Simulation summary

Formula, Space group, System, Functional, Remark, Result
amorphous 10:1:1 indium-gallium-zinc oxide, -, "O atom (neighbours In at 2.09 Å (which has 5 O), In at 2.18 Å (5 O), In at 2.25 Å (5 O), In at 2.35 Å (5 O); 2.8 Å from the defect) at interstitial H (charge -1; as H on metal; nearest metals In at 1.9 Å, In at 2.2 Å, Ga at 2.9 Å, Zn at 2.9 Å and In at 3.1 Å)", r²SCAN ΔSCF, "not checked against measurements; a learned potential made the glass; usually not the lowest form at this charge; without the cell's charged background, about 0.2 eV higher per unit of positive charge", O 1s core-level shift (CLS) from the mean O binding energy in the pristine film 0.10 eV
amorphous Ga-Zn oxide (Ga:Zn = 2:1), -, "O atom (neighbours Ga at 1.83 Å (which has 4 O), Ga at 1.88 Å (4 O), Zn at 2.06 Å (4 O); 2.06 Å from the defect) at an O vacancy (charge +2; the missing O was bonded to 3 Ga; nearest metals Ga at 2.1 Å, Ga at 2.1 Å, Ga at 2.6 Å, Ga at 2.8 Å and Zn at 2.9 Å)", HSE06 ΔSCF on r²SCAN geometries, "not checked against measurements; a learned potential made the glass; without the cell's charged background, about 0.2 eV higher per unit of positive charge", O 1s core-level shift (CLS) from the mean O binding energy in the pristine film 0.40 eV
"gallium zinc oxide (amorphous, 1 Ga per 2 Zn)", -, "O atom (neighbours Ga at 1.81 Å (which has 4 O), Ga at 1.82 Å (4 O), Zn at 2.01 Å (4 O); 3.4 Å from the defect) at an O vacancy holding one H (charge +1; as H on metal; the missing O was bonded to 1 Ga and 3 Zn; nearest metals Zn at 1.8 Å, Zn at 1.9 Å, Zn at 2.8 Å, Ga at 3.0 Å and Zn at 3.2 Å)", HSE06 ΔSCF on r²SCAN geometries, "not checked against measurements; a learned potential made the glass; includes a lasting rearrangement of the glass; without the cell's charged background, about 0.2 eV higher per unit of positive charge", O 1s core-level shift (CLS) from the mean O binding energy in the pristine film 0.08 eV
non-crystalline HfO2 confined between the (001) faces of two TiN electrodes, -, O atom (bonded to 2 Hf at 1.92 to 2.01 Å with an angle of 130°; 2.6 Å from the defect's centre; 4.2 Å into the amorphous HfO2 from the electrode's outer plane) at F on O's site (2.0 Å into the amorphous HfO2 from the electrode's outer plane) in a stack, PBEsol ΔSCF on r²SCAN geometries, "atoms' shifts narrowly missed their lab check; one small model of the interface; the stack has a lower, rebuilt form", "defect-induced shift in the O 1s binding energy of the same atom 0.18 eV; initial-state part of the defect-induced O 1s BE shift (same atom, with vs. without the defect) 0.13 eV; final-state term of ΔEB(O 1s) relative to the same atom in the defect-free model 0.05 eV"
amorphous HfO2 on single-layer MoS2, -, O atom (bonded to 3 Hf at 2.07 to 2.24 Å; 0.0 Å from the defect's centre; 1.5 Å into the amorphous HfO2 from the interface) at an O dangling bond (backed by three Hf) (charge -1; 1.5 Å into the amorphous HfO2 from the interface) in a stack, PBEsol ΔSCF on HSE06+D3(BJ) geometries, atoms' shifts narrowly missed their lab check; one small model of the interface, "defect-induced shift in the O 1s binding energy of the same atom -2.23 eV; initial-state part of the defect-induced O 1s BE shift (same atom, with vs. without the defect) -1.48 eV; final-state term of ΔEB(O 1s) relative to the same atom in the defect-free model -0.75 eV"
MgO, -, "Li–B defect pair (LiMg–BMg), charge 0, atom: O with 1 B at 1.40 Å, 4 Mg at 2.17 to 2.47 Å and 1 Li at 2.23 Å, 1.4 Å from the defect", PBEsol ΔSCF on r²SCAN geometries, such values missed their lab check, O 1s core-level shift relative to the perfect crystal 1.57 eV
alpha-quartz GeO2, P3_121, "N–N defect pair (NO–NO), charge 0, atom: O with 2 Ge at 1.77 Å, 2.4 Å from the defect", HSE06 ΔSCF on r²SCAN geometries, such values missed their lab check, O 1s core-level shift relative to the perfect crystal 0.15 eV
In2O3 (amorphous), -, "O atom (neighbours In at 2.08 Å (which has 5 O), In at 2.18 Å (5 O), In at 2.19 Å (5 O), In at 2.27 Å (5 O); 2.58 Å from the defect) at an O vacancy holding one H (charge +1; as H on metal; the missing O was bonded to 4 In; nearest metals In at 1.9 Å, In at 2.2 Å, In at 2.2 Å, In at 2.7 Å and In at 3.4 Å)", HSE06 ΔSCF on r²SCAN geometries, "not checked against measurements; a learned potential made the glass; without the cell's charged background, about 0.2 eV higher per unit of positive charge", O 1s core-level shift (CLS) from the mean O binding energy in the pristine film 0.76 eV
TiN(111)/orthorhombic Hf0.5Zr0.5O2/TiN(111) stack with 5.6 additional O atoms per nm², -, "O atom (bonded to 1 Si at 1.65 Å, 1 Zr at 2.11 Å and 1 Hf at 2.12 Å; bonded to the added Si; 3.8 Å into the orthorhombic Hf0.5Zr0.5O2 from the electrode's outer plane that the polarization points away from) at Si on Zr's site (3.2 Å into the orthorhombic Hf0.5Zr0.5O2 from the electrode's outer plane that the polarization points away from) in a stack", r²SCAN ΔSCF, atoms' shifts narrowly missed their lab check; one small model of the interface; the oxide has a head-to-head domain wall; the shift's zero is unsure by a few tenths of an eV, O 1s core-level shift vs. the average line 3–5.5 Å from the metal in pristine orthorhombic Hf0.5Zr0.5O2 0.46 eV
amorphous In-Ga-Zn oxide (In:Ga:Zn = 1:3:6), -, "O atom (neighbours Ga at 1.90 Å (which has 5 O), Zn at 1.95 Å (4 O), In at 2.13 Å (5 O), Zn at 2.48 Å (4 O); 2.6 Å from the defect) at an O vacancy holding two H (charge 0; as two H on metals; the missing O was bonded to 3 In and 1 Zn; nearest metals Zn at 2.3 Å, In at 2.3 Å, In at 2.4 Å, In at 2.5 Å and In at 3.0 Å)", LAK ΔSCF on r²SCAN geometries, not checked against measurements; a learned potential made the glass, O 1s core-level shift (CLS) from the mean O binding energy in the pristine film -0.36 eV
HfO2/SiO2 on Si0.75Ge0.25(001) strained to Si, -, O atom (bonded to 2 Si at 1.68 Å with an angle of 158°; 1.2 Å from the defect's centre; 0.5 Å into the Si0.75Ge0.25 from the Si0.75Ge0.25/SiO2 interface at the channel's upper face) at a Si vacancy (charge 0; 1.7 Å into the Si0.75Ge0.25 from the Si0.75Ge0.25/SiO2 interface at the channel's upper face) in a stack, PBEsol ΔSCF on HSE06 geometries, atoms' shifts narrowly missed their lab check; one small model of the interface; the alloy is an ordered stand-in; atoms move off their sites; a final state kept from drawing electrons into an empty level, "defect-induced shift in the O 1s binding energy of the same atom -0.06 eV; initial-state part of the defect-induced O 1s BE shift (same atom, with vs. without the defect) 0.19 eV; final-state term of ΔEB(O 1s) relative to the same atom in the defect-free model -0.25 eV"
TiN(001)/amorphous SiO2/TiN(001) with an excess of 1.7 O atoms nm⁻², -, O atom (bonded to 2 Si at 1.68 to 1.71 Å and 1 Ti at 2.54 Å; 2.3 Å from the defect's centre; 2.3 Å into the amorphous SiO2 from the electrode's outer plane) at an O vacancy (2.0 Å into the amorphous SiO2 from the electrode's outer plane) in a stack, PBEsol ΔSCF on r²SCAN geometries, atoms' shifts narrowly missed their lab check; one small model of the interface; the shift's zero is unsure by a few tenths of an eV, "O 1s XPS chemical shift from the mean binding energy 3–5.5 Å from the metal electrode in defect-free amorphous SiO2 -0.20 eV; O 1s ΔBE, initial-state part (ref. mean line 3–5.5 Å from the metal in defect-free a-SiO2) 0.60 eV; final-state component of the O 1s CLS vs. the mean line in defect-free a-SiO2 at 3–5.5 Å from the metal -0.80 eV"
monoclinic HfO2, -, "Sr–Sn defect pair (SrHf–SnHf), charge -2, atom: O with 1 Sn at 1.95 Å, 1 Hf at 2.03 Å and 1 Sr at 2.30 Å, 2.0 Å from the defect", PBEsol ΔSCF on r²SCAN geometries, such values missed their lab check, ΔEB(O 1s) relative to the same site in the perfect lattice -0.82 eV; ΔEB(O 1s) relative to the perfect-crystal O site average -1.05 eV
bilayer of a-HfO2 on top of a-InGaZnO4, -, "O atom (bonded to 1 H at 0.96 Å, 1 Zn at 2.15 Å and 2 In at 2.24 to 2.35 Å; bonded to the added H; 4.9 Å into the amorphous InGaZnO4 from the interface) at a Ga vacancy with added 2 H (charge -1; 4.0 Å into the amorphous InGaZnO4 from the interface) in a stack", PBEsol ΔSCF on HSE06 geometries, atoms' shifts narrowly missed their lab check; one small model of the interface; includes a wider rearrangement of the stack; the passivant doesn't stay bonded at the defect, "O 1s BE shift (reference: mean peak position inside the amorphous InGaZnO4, defect absent) 1.54 eV; initial-state contribution to the O 1s core-level shift relative to the mean line position inside defect-free amorphous InGaZnO4 0.84 eV; core-hole screening part of the oxygen 1s XPS peak shift from the mean position inside the defect-free amorphous InGaZnO4 layer 0.70 eV"
m-ZrO2, -, "Te on the O site (TeO), charge +2, on the O site with 3 Zr at 2.05 to 2.16 Å, atom: O with 3 Zr at 2.14 to 2.30 Å and 1 Te at 2.20 Å, 2.2 Å from the defect", PBEsol ΔSCF on r²SCAN geometries, such values missed their lab check, ΔEB(O 1s) relative to the same site in the perfect lattice 0.72 eV; ΔEB(O 1s) relative to the perfect-crystal O site average 0.49 eV
hydroxyl-terminated hexagonal La2O3(0001) with a surface OH density of 10.0 nm⁻², -, "O atom (in HO2; bonded to H and O, and to La of the surface; donating an H bond to O) of the adsorbed product of the step OH* + H2O2 → OOH* + H2O, 0.83 nm⁻² coverage", HSE06 ΔSCF on r²SCAN+rVV10 geometries, "not checked against measurements; one of several forms of this termination; the surface is metastable, as it has a lower form; the product may have lower forms; a little less sure, as it converged slowly", O 1s CLS vs. gaseous H2O2 (O site bonded to H and O) -4.44 eV